Computed values

With r2SCAN+rVV10//rev-vdW-DF2, we obtain for the reaction RuCl2(CO)3(g) + 2 SiH(CH3)3(g) → Ru(s) + 2 SiCl(CH3)3(g) + 3 CO(g) + H2(g) (remark: this method missed its lab check, putting depositions too far uphill) an electronic reaction energy ΔE_r of 0.28 eV, a thermodynamic driving force as ΔG of reaction at 200 °C, each gas at 1 bar of -1.74 eV, a thermodynamic driving force as ΔG of reaction at 300 °C, each gas at 1 bar of -2.12 eV and a thermodynamic driving force as ΔG of reaction at 400 °C, each gas at 1 bar of -2.49 eV.
Calculations on the reaction MoHCp(CO)3(g) + 3/4 chd(g) → Mo(s) + 3/4 C6H6(g) + CpH(g) + 3/8 CH2CHCCH(g) + 3/2 CO2(g) (chd: 1,3-cyclohexadiene) with r2SCAN+rVV10//rev-vdW-DF2 (remark: this method missed its lab check, putting depositions too far uphill) yield an electronic reaction energy ΔE_r of 0.11 eV, a thermodynamic driving force as ΔG of reaction at 200 °C, each gas at 1 bar of -1.03 eV, a thermodynamic driving force as ΔG of reaction at 300 °C, each gas at 1 bar of -1.27 eV and a thermodynamic driving force as ΔG of reaction at 400 °C, each gas at 1 bar of -1.51 eV.
Calculations on the reaction Rh(EtCp)(chd)(g) + 35/2 H2(g) → Rh(s) + 13 CH4(g) (chd: 1,3-cyclohexadiene) with rev-vdW-DF2 (remark: this method missed its lab check, putting depositions too far uphill) yield an electronic reaction energy ΔE_r of -13.71 eV, a thermodynamic driving force as ΔG of reaction at 200 °C, each gas at 1 bar of -8.89 eV, a thermodynamic driving force as ΔG of reaction at 300 °C, each gas at 1 bar of -8.41 eV and a thermodynamic driving force as ΔG of reaction at 400 °C, each gas at 1 bar of -7.87 eV.